Ca2MoO6Ti (I4/m) by rSCAN (remark: doubtful) -> maximum local spin moment 1.409 Bohr magnetons
LaPd2Si (R-3m) by PET-OMat-S (machine-learned potential) -> bulk modulus K 93 GPa
LuMg6Sc (P-6m2) by GGA-PBEsol -> DOS within ~0.2 eV of EF 0.871 states/eV per atom
O4SiSn (I4_1md) by GGA-PBEsol -> theoretical density 5.811 g/cm3, mean NN distance 1.813 Å, unit cell dimension a 6.381 Å, c 5.916 Å, average of the 6 shortest interatomic distances from the Sn site 2.034 Å
beta-Sn3N4 (P63/m) by PET-MAD-S 1.6 (machine-learned potential) -> formation energy from the elements 0.20 eV/atom
Bi2CaMg2 (P-3m1) by r²SCAN -> lowest zone-center optical phonon frequency (negative if imaginary) 58.64 cm-1
C8PbSi7 (P3m1) by r²SCAN -> calculated smallest direct gap 0.928 eV
N2ScY (P4/mmm) by LDA -> bulk modulus K 198 GPa